Relaxed structures from a DFT study of SiCl2I adsorbed on Si/Ti-terminated Ti5Si3(0001)

They can include metastable forms and reference structures, such as a clean host or a free molecule. Learned potentials proposed many of the starting structures, and made any amorphous part.

A slab (Cl2ISi37Ti54, net moment 2 μB), relaxed in rev-vdW-DF2 with the first 48 atoms held:
94
Lattice="12.894 0 0 -6.447 11.1665 0 0 0 25" pbc="T T F"
Si 6.447 0.807 6
Si 2.525 1.458 6
Si 10.369 1.458 6
Ti 0 1.858 6
Ti 4.838 2.793 6
Ti 8.056 2.793 6
Si 0 4.529 6
Si 3.922 5.18 6
Si 8.972 5.18 6
Ti 6.447 5.58 6
Ti -1.609 6.515 6
Ti 1.609 6.515 6
Si 6.447 8.251 6
Si -2.525 8.902 6
Si 2.525 8.902 6
Ti 0 9.303 6
Ti -4.838 10.237 6
Ti 4.838 10.237 6
Ti 4.298 0 7.276
Ti 8.596 0 7.276
Ti -2.149 3.722 7.276
Ti 2.149 3.722 7.276
Ti -4.298 7.444 7.276
Ti 4.298 7.444 7.276
Ti 1.609 0.929 8.552
Ti 11.285 0.929 8.552
Ti 6.447 1.864 8.552
Si 3.922 2.264 8.552
Si 8.972 2.264 8.552
Si 0 2.915 8.552
Ti 4.838 4.651 8.552
Ti 8.056 4.651 8.552
Ti 0 5.586 8.552
Si -2.525 5.987 8.552
Si 2.525 5.987 8.552
Si 6.447 6.637 8.552
Ti -1.609 8.373 8.552
Ti 1.609 8.373 8.552
Ti 6.447 9.308 8.552
Si -3.922 9.709 8.552
Si 3.922 9.709 8.552
Si 0 10.36 8.552
Ti 4.298 0 9.829
Ti 8.596 0 9.829
Ti -2.149 3.722 9.829
Ti 2.149 3.722 9.829
Ti -4.298 7.444 9.829
Ti 4.298 7.444 9.829
Ti -0.005 1.808 11.027
Ti 8.017 2.817 11.033
Ti -1.567 6.535 11.041
Si 6.445 0.772 11.09
Si 2.555 1.472 11.086
Ti 4.86 2.805 11.073
Si 3.898 5.2 11.086
Ti 6.449 5.546 11.087
Ti 1.577 6.528 11.095
Si 6.441 8.216 11.094
Si -2.553 8.921 11.085
Si 2.552 8.912 11.086
Ti -0.001 9.278 11.069
Ti -4.86 10.248 11.07
Ti 4.865 10.255 11.095
Si 10.325 1.476 11.167
Si 0.004 4.481 11.168
Si 9.008 5.205 11.154
Ti 4.297 0.002 12.533
Ti -2.152 3.726 12.529
Ti 2.197 3.736 12.523
Ti 4.289 7.445 12.542
Ti 8.573 7.47 12.524
Ti 2.142 11.12 12.527
Ti 1.598 0.885 13.444
Ti -1.573 8.383 13.445
Ti 6.421 1.885 13.457
Si 8.895 2.248 13.479
Si 0.054 2.846 13.46
Ti 4.838 4.642 13.469
Si -2.489 6.063 13.509
Ti 1.594 8.375 13.466
Ti 6.456 9.319 13.47
Ti 11.239 0.945 13.676
Si 3.935 2.268 13.671
Ti 8.092 4.685 13.663
Ti 0.007 5.516 13.687
Si 2.497 6.011 13.689
Si 6.436 6.612 13.662
Si -3.93 9.714 13.668
Si 3.956 9.716 13.688
Si -0.003 10.346 13.666
Si -2.088 3.674 14.939
Cl 11.051 1.709 16.085
Cl -0.512 4.855 16.093
I 8.676 4.551 16.434

A slab (Cl2ISi37Ti54, net moment 2.5 μB), relaxed in rev-vdW-DF2 with the first 48 atoms held:
94
Lattice="12.894 0 0 -6.447 11.1665 0 0 0 25" pbc="T T F"
Si 6.447 0.807 6
Si 2.525 1.458 6
Si 10.369 1.458 6
Ti 0 1.858 6
Ti 4.838 2.793 6
Ti 8.056 2.793 6
Si 0 4.529 6
Si 3.922 5.18 6
Si 8.972 5.18 6
Ti 6.447 5.58 6
Ti -1.609 6.515 6
Ti 1.609 6.515 6
Si 6.447 8.251 6
Si -2.525 8.902 6
Si 2.525 8.902 6
Ti 0 9.303 6
Ti -4.838 10.237 6
Ti 4.838 10.237 6
Ti 4.298 0 7.276
Ti 8.596 0 7.276
Ti -2.149 3.722 7.276
Ti 2.149 3.722 7.276
Ti -4.298 7.444 7.276
Ti 4.298 7.444 7.276
Ti 1.609 0.929 8.552
Ti 11.285 0.929 8.552
Ti 6.447 1.864 8.552
Si 3.922 2.264 8.552
Si 8.972 2.264 8.552
Si 0 2.915 8.552
Ti 4.838 4.651 8.552
Ti 8.056 4.651 8.552
Ti 0 5.586 8.552
Si -2.525 5.987 8.552
Si 2.525 5.987 8.552
Si 6.447 6.637 8.552
Ti -1.609 8.373 8.552
Ti 1.609 8.373 8.552
Ti 6.447 9.308 8.552
Si -3.922 9.709 8.552
Si 3.922 9.709 8.552
Si 0 10.36 8.552
Ti 4.298 0 9.829
Ti 8.596 0 9.829
Ti -2.149 3.722 9.829
Ti 2.149 3.722 9.829
Ti -4.298 7.444 9.829
Ti 4.298 7.444 9.829
Ti 0 1.825 11.046
Ti -4.868 10.255 11.039
Ti 4.867 10.254 11.046
Si 6.446 0.781 11.074
Si 2.554 1.474 11.125
Si 10.339 1.475 11.133
Ti 4.87 2.813 11.07
Ti 8.021 2.814 11.063
Si 0 4.482 11.118
Si 3.896 5.195 11.079
Si 8.993 5.193 11.074
Ti 6.445 5.543 11.07
Ti -1.583 6.532 11.089
Ti 1.581 6.531 11.085
Si 6.447 8.218 11.125
Si -2.568 8.927 11.121
Si 2.565 8.925 11.118
Ti -0.001 9.271 11.089
Ti 4.328 0.02 12.533
Ti 8.563 0.014 12.531
Ti 2.175 3.734 12.535
Ti 10.715 3.743 12.531
Ti 4.301 7.416 12.536
Ti 8.594 7.409 12.533
Ti 6.449 1.843 13.459
Ti 4.813 4.666 13.463
Ti 8.075 4.66 13.459
Ti 0 5.593 13.478
Ti -1.609 8.373 13.482
Ti 1.604 8.371 13.478
Ti 1.647 0.953 13.577
Ti 11.248 0.95 13.587
Si -0.004 2.918 13.571
Ti 6.445 9.264 13.577
Si -3.922 9.709 13.553
Si 3.919 9.711 13.571
Si 3.976 2.296 13.663
Si 8.92 2.294 13.651
Si -2.489 6.009 13.708
Si 2.489 6.008 13.697
Si 6.447 6.575 13.663
Si -0.001 10.317 13.707
Si 12.889 0.003 15.336
Cl 1.735 0.948 16.209
Cl 6.491 9.19 16.209
I 10.937 1.131 16.547

A slab (Cl2ISi37Ti54, net moment 1.3 μB), relaxed in rev-vdW-DF2 with the first 48 atoms held:
94
Lattice="12.894 0 0 -6.447 11.1665 0 0 0 25" pbc="T T F"
Si 6.447 0.807 6
Si 2.525 1.458 6
Si 10.369 1.458 6
Ti 0 1.858 6
Ti 4.838 2.793 6
Ti 8.056 2.793 6
Si 0 4.529 6
Si 3.922 5.18 6
Si 8.972 5.18 6
Ti 6.447 5.58 6
Ti -1.609 6.515 6
Ti 1.609 6.515 6
Si 6.447 8.251 6
Si -2.525 8.902 6
Si 2.525 8.902 6
Ti 0 9.303 6
Ti -4.838 10.237 6
Ti 4.838 10.237 6
Ti 4.298 0 7.276
Ti 8.596 0 7.276
Ti -2.149 3.722 7.276
Ti 2.149 3.722 7.276
Ti -4.298 7.444 7.276
Ti 4.298 7.444 7.276
Ti 1.609 0.929 8.552
Ti 11.285 0.929 8.552
Ti 6.447 1.864 8.552
Si 3.922 2.264 8.552
Si 8.972 2.264 8.552
Si 0 2.915 8.552
Ti 4.838 4.651 8.552
Ti 8.056 4.651 8.552
Ti 0 5.586 8.552
Si -2.525 5.987 8.552
Si 2.525 5.987 8.552
Si 6.447 6.637 8.552
Ti -1.609 8.373 8.552
Ti 1.609 8.373 8.552
Ti 6.447 9.308 8.552
Si -3.922 9.709 8.552
Si 3.922 9.709 8.552
Si 0 10.36 8.552
Ti 4.298 0 9.829
Ti 8.596 0 9.829
Ti -2.149 3.722 9.829
Ti 2.149 3.722 9.829
Ti -4.298 7.444 9.829
Ti 4.298 7.444 9.829
Ti 4.865 2.812 11.023
Ti -1.567 6.536 11.047
Si 6.437 0.777 11.099
Si 2.578 1.487 11.133
Ti 0.012 1.825 11.064
Ti 7.997 2.826 11.077
Si 0.007 4.5 11.078
Si 3.899 5.2 11.075
Ti 6.446 5.546 11.071
Ti 1.586 6.536 11.079
Si 6.455 8.207 11.108
Si -2.543 8.914 11.075
Si 2.568 8.916 11.091
Ti 0.011 9.269 11.093
Ti -4.851 10.252 11.069
Ti 4.88 10.251 11.077
Si 10.34 1.476 11.174
Si 8.996 5.206 11.194
Ti -2.107 3.768 12.496
Ti 2.137 3.786 12.512
Ti 4.305 7.433 12.538
Ti -4.264 7.468 12.538
Ti -2.124 11.114 12.528
Ti 2.11 11.112 12.51
Ti 4.835 4.65 13.444
Ti 1.544 0.908 13.457
Ti 6.387 1.85 13.508
Si 3.843 2.228 13.461
Si 8.966 2.256 13.47
Ti 0.027 5.607 13.45
Ti -1.615 8.4 13.467
Ti 1.641 8.398 13.488
Ti 6.45 9.331 13.472
Si 0.018 2.927 13.612
Si -2.444 6.04 13.614
Si 6.477 6.635 13.601
Si 3.952 9.732 13.627
Ti 11.249 0.994 13.72
Si 2.517 6.022 13.697
Si -3.953 9.737 13.687
Si 0.003 10.33 13.723
Ti 8.184 4.699 13.827
I 6.001 3.587 15.743
Si 8.886 2.244 15.9
Cl 11.075 1.295 16.111
Cl 9.34 4.491 16.139
